Compound; Symmetry; Method; Result
RbEuIrH6; F-43m; r2SCAN meta-GGA; "Ir–H nearest-neighbor distance 1.68 angstrom; Eu–H nearest-neighbor distance 2.80 angstrom; Rb–H nearest-neighbor distance 2.80 angstrom"
Cs2CuMgCl5; Cmc21; r2SCAN+rVV10; E_form -1.91 eV/atom